Formula & Symmetry & System & Theory & Smallest-magnitude principal value of the ¹⁷O hyperfine tensor [MHz] & ¹⁷O principal hyperfine coupling constant (middle by magnitude) [MHz] & Oxygen-17 hyperfine interaction tensor eigenvalue farthest from zero [MHz] & Core-polarisation term of the isotropic ¹⁷O HFCC [MHz] \\
\hline
alpha-Al2O3 & R-3c & Co on Al's site, charge -1, spin 3/2, about C3 symmetry, nucleus: O with 3 Al at 1.81 to 1.93 Å and 1 Co at 2.14 Å, 2.14 Å from the atom with the most spin, mean of 3 alike & HSE & -8.58 & -9.31 & -17.6 & 1.75 \\